Within r2SCAN, H interstitial in low-density amorphous InGaZnO4 (5.53 g/cm³) (q = -1, hydroxyl site: O coordinated by Zn (1.96 Å), Zn (2.10 Å), Zn (2.20 Å), next O 2.43 Å away from H) (remark: a learned potential made the glass; this method's wavenumbers just missed their lab check) is found to have a harmonic wavenumber of the O–H stretching mode of 3746 cm^-1, an O-H bond length of 0.966 Å and a Bader charge of H of 0.58 e.

interstitial H in amorphous Ga-Zn oxide (Ga:Zn = 1:5) (charge -1, as a hydroxyl whose O is bonded to Zn at 2.02 Å, Zn at 2.08 Å, Zn at 2.15 Å, with the next O 2.4 Å from H) was studied in r2SCAN (remark: a learned potential made the glass; this method's wavenumbers just missed their lab check), where its harmonic wavenumber of the O–H stretching mode equals 3625 cm^-1, its O-H bond length equals 0.973 Å and its Bader charge of H equals 0.58 e.